Simulation summary

Compound & Symmetry & Case & Method & Remark & Highest phonon wavenumber at q = 0 (without LO–TO splitting) [cm-1] \\
\hline
GaAl4As4P & I-4m2 & - & PET-OMat-S (machine-learned potential) & without LO-TO splitting & 422 \\
rhombohedral ordered Cd$_{0.5}$Hg$_{0.5}$S & R3m & - & PBEsol & without LO-TO splitting & 291 \\
Li3POSe3 & Cm & - & r²SCAN & without LO-TO splitting & 911 \\
triclinic CsRbHOCl & P1 & biaxial ε$_{∥}$ = +0.75%, (001) plane & HSE06 & doubtful: the cell may not be fully relaxed; without LO-TO splitting & 3859 \\
tetragonal ordered PtS$_{0.5}$Se$_{0.5}$ & P$\bar{4}$m2 & - & r²SCAN & without LO-TO splitting & 427 \\
Zn3S2Te & R3m & - & r²SCAN & without LO-TO splitting & 331 \\
tetragonal MnSnAl & P4$_{2}$/mmc & same cell size and shape as MnGaAl & SevenNet-l3i5 (machine-learned potential) & without LO-TO splitting & 392 \\
rhombohedral Ti$_{3}$O & R$\bar{3}$c & - & PBEsol & without LO-TO splitting & 556 \\
TiPdNiSi & F-43m & - & PBEsol & without LO-TO splitting & 266 \\
rhombohedral LaAlO3 & R-3c & -4.5% biaxial strain in the (0001) plane & r²SCAN & without LO-TO splitting & 780 \\
Na2TlPSe4 & I-42m & external pressure of 4 GPa & r²SCAN & without LO-TO splitting & 432 \\
MgBeZn4Se6 & P3m1 & - & r²SCAN & without LO-TO splitting & 530 \\
cubic MgZrAuZn & F$\bar{4}$3m & - & LDA & without LO-TO splitting & 266 \\
cubic CsRb$_{2}$P & Fm$\bar{3}$m & - & PET-OMat-S (machine-learned potential) & without LO-TO splitting & 94 \\
trigonal SrPbWO$_{6}$ & P312 & - & PET-OMat-S (machine-learned potential) & without LO-TO splitting & 723 \\
tetragonal Fe$_{4}$Co$_{5}$ & I4/mmm & same cell size and shape as Fe$_{4}$Pd$_{5}$ & EAM (force field) & without LO-TO splitting & 172 \\